Computed values

Q: What does r2SCAN+rVV10 give for C16H16N4O6S2 in P-1?
A: The closest H–N contact distance is 1.03 Å, the closest C–H contact distance is 1.08 Å, the shortest C–C distance is 1.36 Å and the closest O–S contact distance is 1.45 Å.

Task: estimate the r2SCAN+U result for Sr2NbMoO6 in P21/c.
Answer: closest Nb–O contact distance 1.99 Å, closest Mo–O contact distance 2.10 Å and closest Sr–O contact distance 2.55 Å

Task: estimate the r2SCAN+rVV10 result for Rb2HgCdSb2 in P-6m2.
Answer: closest Cd–Sb contact distance 2.79 Å, closest Hg–Sb contact distance 2.79 Å and closest Rb–Hg contact distance 3.86 Å

Q: What does r²SCAN give for Sr5Au2Bi in I4/mcm?
A: The shortest Au–Au distance is 2.97 Å, the closest Sr–Au contact distance is 3.29 Å and the closest Sr–Bi contact distance is 3.61 Å.

Task: estimate the r2SCAN+rVV10 result for Cs2Pm2PaSe6 in C2/m.
Answer: closest Pa–Se contact distance 2.87 Å, closest Pm–Se contact distance 2.94 Å and closest Cs–Se contact distance 3.61 Å

Task: estimate the r²SCAN result for Fe4Pd5Pt2 in C2/m.
Answer: shortest Fe–Fe distance 2.50 Å, closest Fe–Pt contact distance 2.58 Å and closest Fe–Pd contact distance 2.61 Å

Task: estimate the r²SCAN result for Er5Ir4Si10 in P4/mbm.
Answer: shortest Si–Si distance 2.35 Å, closest Ir–Si contact distance 2.37 Å and closest Er–Si contact distance 2.85 Å

Q: What does r2SCAN+U give for vanadium(III) oxyfluoride (VOF) in P21?
A: The closest V–O contact distance is 1.87 Å and the closest V–F contact distance is 2.06 Å.

Task: estimate the r²SCAN result for YRh2Ge2 in I4/mmm.
Answer: closest Rh–Ge contact distance 2.44 Å and closest Y–Ge contact distance 3.17 Å

Q: What does r2SCAN+rVV10 give for C6H20I4N2O2Pb in P21/c?
A: The closest H–O contact distance is 0.97 Å, the closest N–H contact distance is 1.03 Å, the closest H–C contact distance is 1.09 Å, the closest H–I contact distance is 2.56 Å and the closest Pb–I contact distance is 3.17 Å.

Task: estimate the r²SCAN result for FePdPt6 in P4/mmm.
Answer: closest Fe–Pt contact distance 2.72 Å, shortest Pt–Pt distance 2.72 Å and closest Pd–Pt contact distance 2.77 Å

Task: estimate the r2SCAN+U+rVV10 result for Na3Tl3MnCl8 in R-3m.
Answer: closest Mn–Cl contact distance 2.57 Å, closest Na–Cl contact distance 2.77 Å and closest Tl–Cl contact distance 3.16 Å

Q: What does r²SCAN give for Sr2EuV2O8 in R-3m?
A: The closest V–O contact distance is 1.69 Å, the closest Sr–O contact distance is 2.39 Å and the closest Eu–O contact distance is 2.58 Å.

Task: estimate the r²SCAN result for Ta4CuB in P4/mcc.
Answer: closest Ta–B contact distance 2.44 Å and shortest Cu–Cu distance 2.45 Å

Task: estimate the r²SCAN result for BaAg7Al5 in Imm2.
Answer: shortest Al–Al distance 2.68 Å, closest Ag–Al contact distance 2.72 Å and closest Ba–Ag contact distance 3.23 Å

Task: estimate the r²SCAN result for NbFe in Pm-3m.
Answer: closest Nb–Fe contact distance 2.67 Å

Task: estimate the r²SCAN result for Pd7Pt2Bi2 in Imm2.
Answer: closest Pd–Pt contact distance 2.74 Å, shortest Pd–Pd distance 2.76 Å and closest Pd–Bi contact distance 2.77 Å

Task: estimate the r²SCAN result for Sc4RhZn3 in P4/mmm.
Answer: closest Sc–Rh contact distance 2.80 Å and closest Sc–Zn contact distance 2.86 Å

Task: estimate the r²SCAN result for PdAuSe4 in C2/m.
Answer: closest Au–Se contact distance 2.51 Å and closest Pd–Se contact distance 2.53 Å

Q: What does r2SCAN+rVV10 give for Hf2CCl2 in P-3m1?
A: The closest Hf–C contact distance is 2.27 Å and the closest Hf–Cl contact distance is 2.64 Å.

Q: What does r2SCAN+U give for Li8NpO6 in R-3?
A: The closest Li–O contact distance is 1.88 Å and the closest Np–O contact distance is 2.25 Å.

Q: What does r²SCAN give for Ca3PbTi4O12 in Pm?
A: The closest Ti–O contact distance is 1.86 Å, the closest Ca–O contact distance is 2.35 Å and the closest Pb–O contact distance is 2.42 Å.

Task: estimate the r²SCAN result for HfNH in F-43m.
Answer: closest Hf–H contact distance 2.15 Å and closest Hf–N contact distance 2.15 Å

Q: What does r²SCAN give for Sc2IrCuIn4 in Amm2?
A: The closest Cu–In contact distance is 2.67 Å, the closest Ir–In contact distance is 2.70 Å, the closest Sc–Cu contact distance is 2.90 Å and the closest Sc–Ir contact distance is 2.96 Å.

Q: What does r²SCAN give for Pb2BiSbO8 in Cmmm?
A: The closest Sb–O contact distance is 1.99 Å, the closest Pb–O contact distance is 2.18 Å and the closest Bi–O contact distance is 2.24 Å.

Q: What does r2SCAN+U give for BaAgCuF6 in C2?
A: The closest Cu–F contact distance is 1.88 Å, the closest Ag–F contact distance is 2.08 Å and the closest Ba–F contact distance is 2.59 Å.

Task: estimate the r2SCAN+rVV10 result for CsTl2PbCl5 in Immm.
Answer: closest Pb–Cl contact distance 2.73 Å, closest Tl–Cl contact distance 3.01 Å and closest Cs–Cl contact distance 3.78 Å

Task: estimate the r²SCAN result for Sc4CSe2S in P2/m.
Answer: closest Sc–C contact distance 2.31 Å, closest Sc–S contact distance 2.56 Å and closest Sc–Se contact distance 2.67 Å

Task: estimate the r²SCAN result for Cr3Rh2Ir3 in Immm.
Answer: closest Cr–Ir contact distance 2.65 Å and closest Rh–Ir contact distance 2.67 Å

Task: estimate the r²SCAN result for CaCuAg in P-6m2.
Answer: closest Cu–Ag contact distance 2.56 Å and closest Ca–Cu contact distance 3.18 Å

Task: estimate the r²SCAN result for CeNi3In6 in Pmmn.
Answer: closest Ni–In contact distance 2.55 Å and closest Ce–In contact distance 3.32 Å

Q: What does r²SCAN give for Co2RhGa4 in I4/mmm?
A: The closest Co–Ga contact distance is 2.50 Å and the closest Rh–Ga contact distance is 2.50 Å.